Computed values

- AgC2N5 [P21/c, No. 14]: r2SCAN + SOC valence-band spin splitting 0.00 meV, spin-splitting parameter α of the valence band 0.00 eV Å, CB spin splitting 0.00 meV, linear spin-splitting coefficient of the conduction band 0.00 eV Å
- Ag2SeBr8 [P-1]: r2SCAN + SOC valence-band spin splitting 0.00 meV, spin-splitting parameter α of the valence band 0.00 eV Å, CB spin splitting 0.00 meV, linear spin-splitting coefficient of the conduction band 0.00 eV Å
- Na2PtH8 [C2/m]: r2SCAN + SOC valence-band spin splitting 0.00 meV, spin-splitting parameter α of the valence band 0.00 eV Å, CB spin splitting 0.00 meV, linear spin-splitting coefficient of the conduction band 0.00 eV Å
- C15H14BrNO4 [P1, No. 1]: r2SCAN + SOC valence-band spin splitting 8 meV, spin-splitting parameter α of the valence band 0.05 eV Å, CB spin splitting 0.00 meV
- Y(OH)2Br [P21/m, No. 11]: r2SCAN + SOC valence-band spin splitting 0.00 meV, spin-splitting parameter α of the valence band 0.00 eV Å, CB spin splitting 0.00 meV, linear spin-splitting coefficient of the conduction band 0.00 eV Å
- CdTeAt [C2/m, No. 12]: r2SCAN + SOC valence-band spin splitting 0.00 meV, spin-splitting parameter α of the valence band 0.00 eV Å, CB spin splitting 0.00 meV, linear spin-splitting coefficient of the conduction band 0.00 eV Å
- Li2Zr(PO4)2 [P-3, No. 147]: r2SCAN + SOC valence-band spin splitting 0.00 meV, spin-splitting parameter α of the valence band 0.00 eV Å, CB spin splitting 0.00 meV, linear spin-splitting coefficient of the conduction band 0.00 eV Å
- KI [Pm-3m]: r2SCAN + SOC valence-band spin splitting 0.00 meV, spin-splitting parameter α of the valence band 0.00 eV Å, CB spin splitting 0.00 meV, linear spin-splitting coefficient of the conduction band 0.00 eV Å
- C11H12ClN [P21, No. 4]: r2SCAN + SOC valence-band spin splitting 0.00 meV, CB spin splitting 0.00 meV
- C16H15N3O5 [P-1, No. 2]: r2SCAN + SOC valence-band spin splitting 0.00 meV, spin-splitting parameter α of the valence band 0.00 eV Å, CB spin splitting 0.00 meV, linear spin-splitting coefficient of the conduction band 0.00 eV Å
- C9H10Cl2N2 [P-1, No. 2]: r2SCAN + SOC valence-band spin splitting 0.00 meV, spin-splitting parameter α of the valence band 0.00 eV Å, CB spin splitting 0.00 meV, linear spin-splitting coefficient of the conduction band 0.00 eV Å
- C12H17Cl2NO4 [P-1, No. 2]: r2SCAN + SOC valence-band spin splitting 0.00 meV, spin-splitting parameter α of the valence band 0.00 eV Å, CB spin splitting 0.00 meV, linear spin-splitting coefficient of the conduction band 0.00 eV Å
- CsBaLaCl6 [P-31c]: r2SCAN + SOC valence-band spin splitting 0.00 meV, spin-splitting parameter α of the valence band 0.00 eV Å, CB spin splitting 0.00 meV, linear spin-splitting coefficient of the conduction band 0.00 eV Å
- NaTl(SO4)2 [C2/m, No. 12]: r2SCAN + SOC valence-band spin splitting 0.00 meV, spin-splitting parameter α of the valence band 0.00 eV Å, CB spin splitting 0.00 meV, linear spin-splitting coefficient of the conduction band 0.00 eV Å
- gamma-In2S3 [P-3m1]: r2SCAN + SOC valence-band spin splitting 0.00 meV, spin-splitting parameter α of the valence band 0.00 eV Å, CB spin splitting 0.00 meV, linear spin-splitting coefficient of the conduction band 0.00 eV Å
- Rb2BePo2 [Ibam, No. 72]: r2SCAN + SOC valence-band spin splitting 0.00 meV, spin-splitting parameter α of the valence band 0.00 eV Å, CB spin splitting 0.00 meV, linear spin-splitting coefficient of the conduction band 0.00 eV Å
- BaAg2Se2 [C2/c, No. 15]: r2SCAN + SOC valence-band spin splitting 0.00 meV, spin-splitting parameter α of the valence band 0.00 eV Å, CB spin splitting 0.00 meV, linear spin-splitting coefficient of the conduction band 0.00 eV Å
- SrCu2S2 [Pnma, No. 62]: r2SCAN + SOC valence-band spin splitting 0.00 meV, spin-splitting parameter α of the valence band 0.00 eV Å, CB spin splitting 0.00 meV, linear spin-splitting coefficient of the conduction band 0.00 eV Å
- C9H13N5O6 [P-1, No. 2]: r2SCAN + SOC valence-band spin splitting 0.00 meV, spin-splitting parameter α of the valence band 0.00 eV Å, CB spin splitting 0.00 meV, linear spin-splitting coefficient of the conduction band 0.00 eV Å
- C20H24F6N6O2Si [P-1, No. 2]: r2SCAN + SOC valence-band spin splitting 0.00 meV, spin-splitting parameter α of the valence band 0.00 eV Å, CB spin splitting 0.00 meV, linear spin-splitting coefficient of the conduction band 0.00 eV Å
- C18H17ClO2S [P-1, No. 2]: r2SCAN + SOC valence-band spin splitting 0.00 meV, spin-splitting parameter α of the valence band 0.00 eV Å, CB spin splitting 0.00 meV, linear spin-splitting coefficient of the conduction band 0.00 eV Å
- AcTeBr [Pnma]: r2SCAN + SOC valence-band spin splitting 0.00 meV, spin-splitting parameter α of the valence band 0.00 eV Å, CB spin splitting 0.00 meV, linear spin-splitting coefficient of the conduction band 0.00 eV Å
- BiHfNbO6 [P42nm, No. 102]: r2SCAN + SOC valence-band spin splitting 15 meV, CB spin splitting 95 meV, linear spin-splitting coefficient of the conduction band 0.64 eV Å
- C6H8ClNO2 [P-1, No. 2]: r2SCAN + SOC valence-band spin splitting 0.00 meV, spin-splitting parameter α of the valence band 0.00 eV Å, CB spin splitting 0.00 meV, linear spin-splitting coefficient of the conduction band 0.00 eV Å